Computed values

When RbLaTeCl₂ (space group Cmcm) is calculated with r2SCAN+rVV10, the E(VB) − E(VB−1) is 0.00 eV.
When Sr₂ScAlS₅ (space group Cmc2₁) is calculated with r2SCAN, the E(VB) − E(VB−1) is 0.00 eV.
When Y₂(SO₄)₃ (space group C2/c) is calculated with r2SCAN, the E(VB) − E(VB−1) is 0.00 eV.
When Y(HSO₄)₃·H₂O (space group P1̄) is calculated with r2SCAN, the E(VB) − E(VB−1) is 0.02 eV.
When Ba₂BiInO₆ (space group Pn3̄) is calculated with r2SCAN, the E(VB) − E(VB−1) is 0.00 eV.
When CsRb₃K₂As₂ (space group P3m1) is calculated with r2SCAN+rVV10, the E(VB) − E(VB−1) is 0.05 eV.
When C2H11N2O4P (space group P21/c) is calculated with r2SCAN+rVV10, the E(VB) − E(VB−1) is 0.00 eV.
When BaIn₂O₄ (space group P2₁/c) is calculated with r2SCAN, the E(VB) − E(VB−1) is 0.00 eV.
When CsMgAsCl6 (space group P312) is calculated with r2SCAN+rVV10, the E(VB) − E(VB−1) is 0.89 eV.
We ran r2SCAN on Ba₂CuO₂F (space group R3̄m) and found that its E(VB) − E(VB−1) is 0.00 eV.
When NaAlAs₂O₇ (space group P2₁/c) is calculated with r2SCAN, the E(VB) − E(VB−1) is 0.00 eV.
We ran r2SCAN on Na2Sn(PO4)2 (space group P-3) and found that its E(VB) − E(VB−1) is 0.00 eV.
When C₂₄H₂₀BrNO₃ (space group P1) is calculated with r2SCAN+rVV10, the E(VB) − E(VB−1) is 0.00 eV.
When CsZnRhF₆ (space group Imma) is calculated with r2SCAN, the E(VB) − E(VB−1) is 0.00 eV.
We ran r2SCAN+rVV10 on YAuTe₂ (space group Ima2) and found that its E(VB) − E(VB−1) is 0.00 eV.
When CuHgSI (space group Pna21) is calculated with r2SCAN+rVV10, the E(VB) − E(VB−1) is 0.01 eV.